Calculated properties

[transition-state theory on HSE06-D3(BJ)//r²SCAN+rVV10] hydroxylated α-cristobalite SiO2(101) (single silanols, 4.9 OH/nm²), reaction Mg-O-H* + SiH3(NiPr2) → Mg-O-SiH3* + HNiPr2 (next cycle's ligand exchange; following O-H* + MgCp2 → O-Mg(C5H5)* + CpH and then O-Mg(C5H5)* + H2O → O-Mg(OH)* + CpH; the grafted Mg is bonded to two O and one OH of the surface), 1.63 nm² cell (remark: r2SCAN+rVV10 missed its lab check on barriers; a higher saddle may lie on the way; the reference surface relaxed to a lower form; the starting fragment isn't quite the equation's; the surface rearranged as it relaxed): log10 of the rate constant of crossing the barrier in s⁻¹ (from the adsorbed state, 100 °C) = 4.0, log10 of the rate constant of crossing the barrier in s⁻¹ (from the adsorbed state, 200 °C) = 5.7, log10 of the rate constant of crossing the barrier in s⁻¹ (from the adsorbed state, 300 °C) = 6.8, log10 of the rate constant of crossing the barrier in s⁻¹ (from the adsorbed state, 400 °C) = 7.6